Simulation summary

Q: What does PBEsol give for the (110) surface of ScHfRuCo (P4mm) (8.9 Å film)?
A: The average nearest-neighbor distance is 2.601 Å, the slab thickness between the outermost nuclei is 6.805 Å and the min. internuclear distance is 2.496 Å.

Q: What does r2SCAN+D3(BJ) give for an isolated sheet of Pt₃S₅Te (Cm) (2 monolayers)?
A: The average nearest-neighbor distance is 2.410 Å, the thickness between the outermost atoms is 8.320 Å and the average interlayer spacing is 5.386 Å.

Task: estimate the PBEsol result for a thin film exposing the (110) face of AuCuPd₄ (roughly 12 Å in thickness, outermost Au sites occupied by Li).
Answer: average nearest-neighbor distance 2.616 Å, thickness between the outermost atoms 9.944 Å and shortest interatomic distance between a substituted site and the remainder of the film 2.646 Å

Task: estimate the PBEsol result for a (100)-oriented surface of SSbU (P4/nmm) (8.0 Å thin film).
Answer: average nearest-neighbor distance 2.753 Å, slab thickness between the outermost nuclei 6.625 Å and min. internuclear distance 2.585 Å

Q: What does HSE06 give for a (010)-oriented surface of ordered Mg₀.₂₅Cd₀.₇₅S₀.₅Te₀.₅ (Cm) (4.3 Å thin film)?
A: The average nearest-neighbor distance is 2.507 Å, the slab thickness between the outermost nuclei is 3.472 Å and the min. internuclear distance is 2.364 Å.

Q: What does r2SCAN give for a (112̄0)-oriented surface of C₂InSc₄Sn (P6̄m2) (8.3 Å thin film)?
A: The average nearest-neighbor distance is 2.400 Å, the slab thickness between the outermost nuclei is 6.545 Å and the min. internuclear distance is 2.128 Å.

Q: What does PBEsol give for the (11-20) surface of CrWCN (P3m1) (4.2 Å film)?
A: The average nearest-neighbor distance is 1.957 Å, the slab thickness between the outermost nuclei is 2.675 Å and the min. internuclear distance is 1.896 Å.

Task: estimate the r2SCAN result for a (112̄0)-oriented surface of SbSc (P6₃/mmc) (4.1 Å thin film).
Answer: average nearest-neighbor distance 2.850 Å, slab thickness between the outermost nuclei 2.784 Å and min. internuclear distance 2.849 Å

Q: What does r2SCAN give for a (100)-oriented surface of NbPd₂ (I4/mmm) (10.0 Å thin film)?
A: The average nearest-neighbor distance is 2.672 Å, the slab thickness between the outermost nuclei is 8.341 Å and the min. internuclear distance is 2.630 Å.

Task: estimate the r2SCAN result for a (001)-oriented surface of MgRhY (Pnma) (12.7 Å thin film).
Answer: average nearest-neighbor distance 2.716 Å, slab thickness between the outermost nuclei 11.19 Å and min. internuclear distance 2.641 Å

Q: What does r2SCAN give for a (001)-oriented surface of AsPd₄ (P4̄2₁c) (11.3 Å thin film)?
A: The average nearest-neighbor distance is 2.434 Å, the slab thickness between the outermost nuclei is 10.02 Å and the min. internuclear distance is 2.386 Å.

Q: What does r2SCAN give for a (110)-oriented surface of In₃Pd₇ (C2/m) (7.8 Å thin film)?
A: The average nearest-neighbor distance is 2.702 Å, the slab thickness between the outermost nuclei is 6.820 Å and the min. internuclear distance is 2.637 Å.

Q: What does HSE06 give for a (112̄0)-oriented surface of Br₆CdSbTl (P312) (7.1 Å thin film)?
A: The average nearest-neighbor distance is 2.643 Å, the slab thickness between the outermost nuclei is 6.495 Å and the min. internuclear distance is 2.538 Å.

Task: estimate the PBEsol result for a (112̄0)-oriented surface of Ba₂Ni₂Rh (R3̄m) (6.3 Å thin film).
Answer: average nearest-neighbor distance 2.507 Å, slab thickness between the outermost nuclei 4.818 Å and min. internuclear distance 2.399 Å

Task: estimate the r2SCAN result for a (311)-oriented surface of W (Pm3̄n) (4.4 Å thin film).
Answer: average nearest-neighbor distance 2.498 Å, slab thickness between the outermost nuclei 3.377 Å and min. internuclear distance 2.406 Å

Task: estimate the HSE06 result for the (001) surface of SrSeO4 (P21/c) (6.9 Å film).
Answer: average nearest-neighbor distance 1.780 Å, slab thickness between the outermost nuclei 6.514 Å and min. internuclear distance 1.612 Å